Simulation summary

DFT-r2SCAN predicts that In2Mg2Te5 [C2, #5] has a shear modulus of 13 GPa and a Young's modulus of 33 GPa.

r2SCAN+rVV10 gives As9Ga9SZn [R3m, #160] a shear modulus of 46 GPa and a Young's modulus of 115 GPa.

r2SCAN+rVV10 predicts that InSbSe [Pbam, #55] has a shear modulus of 14 GPa and a Young's modulus of 34 GPa.

DFT-r2SCAN gives Mo5W7 [Cmmm, #65] a shear modulus of 145 GPa and a Young's modulus of 375 GPa.

DFT-r2SCAN predicts that Ga4O7Pb [Pmn21, #31] has a shear modulus of 21 GPa and a Young's modulus of 53 GPa.

DFT-PBEsol predicts that PtSbSn [P2/m, #10] has a shear modulus of 33 GPa and a Young's modulus of 89 GPa.

r2SCAN+rVV10 predicts that cryolite-type CuF6Na3 [P21/c, #14] has a shear modulus of 29 GPa and a Young's modulus of 74 GPa.

r2SCAN+rVV10 gives Ca2Pd3Ge [R-3m] a shear modulus of 39 GPa and a Young's modulus of 103 GPa.